DFT results

Compound  Symmetry  Case  Method  Remark  Result
orthorhombic TaMoZnPt  #47  -  DFT (LDA)  -  calculated band gap 0.00 eV
rhombohedral BaBiO3  R-3  +2.25% biaxial strain in the (11-20) plane  DFT-HSE06  doubtful: the cells may differ in a second way, such as a distortion that only some of them made, so their differences needn't come from the stated change  calculated band gap 0.98 eV
trigonal NbBrCl  #156  on the lattice of VBrCl  rVV10  doubtful: a missing or small moment may come from starting with too little spin, or none  calculated band gap 0.00 eV
trigonal Zr₃SSe₅  #156  at 2 GPa  rVV10  doubtful: the gap is so narrow that the bands may be crossed or inverted  calculated band gap 0.11 eV
Cu2ZnGeSeS2Te  Cm  -  WC  doubtful: it includes the strain energy of another functional's geometry  energy of formation -0.33 eV per atom
monoclinic Ba₂Ag₅BiSe₃S₃  #8  -  r²SCAN+D3(BJ)-ATM  -  mean electron mass 0.55 electron masses
trigonal RaGaO₆I  #149  -  MGGAC  -  mean electron mass 0.53 electron masses
rhombohedral ZnSb₂Se  #160  -  PET-OMAD-S+D3(BJ) (machine-learned potential)  -  energy of formation -0.15 eV per atom
tetragonal HZO  #119  -0.75% biaxial strain in the (001) plane  PET-MAD-S 1.6 (machine-learned potential)  -  energy relative to the unstrained cell 1.324 meV/atom; mean in-plane stress, positive in tension -1.988 GPa
orthorhombic RbKAlF₅  #47  -  vdW-DF3-opt2  -  mean electron mass 0.63 electron masses
orthorhombic Ca₂Zn₂Al  #71  -  DFT-PBEsol  -  lowest optical phonon at the zone centre (negative if imaginary) 97.14 cm⁻¹
rhombohedral InGa₂S₂  #160  -  SG4  -  volume 19.7 Å³ per atom